compound  symmetry  method  result
Ba$_2$Pd$_6$AuGe  C2/m  r2SCAN  energy of formation -0.6 eV per atom
Y3Mg3Cu2Au  P-62m  r2SCAN  field gradient Vzz (Y) 1.52 ×10²¹ V/m²; field gradient's asymmetry (Y) 0.70; field gradient Vzz (Mg) 0.35 ×10²¹ V/m²; field gradient's asymmetry (Mg) 0.87; quadrupole coupling size (Mg) 1.68 MHz; highest NQR line (Mg) 0.455 MHz
LaPdSbH  P3m1  r2SCAN  states at the Fermi level per eV per atom of its element (La 5d) 0.25; states at the Fermi level per eV per atom of its element (La 4f) 0.055; states at the Fermi level per eV per atom of its element (Pd 4d) 0.21; states at the Fermi level per eV per atom of its element (Sb 5s) 0.002; states at the Fermi level per eV per atom of its element (Sb 5p) 0.21; states at the Fermi level per eV per atom of its element (H 1s) 0.071
ZrPtZn5  P4/mmm  r2SCAN  states at Fermi level with spin-orbit coupling 0.30 per eV per atom; cohesive energy with spin-orbit coupling 3.00 eV/atom